First-principles data

hexagonal tantalum gallium carbide (Ta4GaC3) (P6_3/mmc, hexagonal), B_{i} | r²SCAN | B binding energy (one added atom): -1.90 eV | ΔV_rel(B_i): 7.6 Å³ | ΔM_tot of the cell on adding one B atom: 0.00 Bohr magnetons
cubic WMo3 intermetallic (Fm-3m, cubic), B_{i} | r²SCAN | B binding energy (one added atom): -1.81 eV | ΔV_rel(B_i): 10.0 Å³ | ΔM_tot of the cell on adding one B atom: 0.00 Bohr magnetons